DFT results

Task: estimate the r2SCAN result for an O atom (neighbours Ga at 1.82 Å (which has 5 O), Ga at 1.92 Å (4 O), Zn at 1.97 Å (4 O); 2.48 Å from the defect) at interstitial H (charge -1; as H on metal; nearest metals Ga at 1.6 Å, In at 2.0 Å, Ga at 2.9 Å, Ga at 3.1 Å and Ga at 3.1 Å) in amorphous InGaZnO4 of low density (5.24 g/cm³) (remark: such values missed their lab check; a learned potential made the glass; usually not the lowest form at this charge; the sign means little, as η is near 1).
Answer: C_Q(¹⁷O) 5.34 MHz and EFG asymmetry parameter η 0.91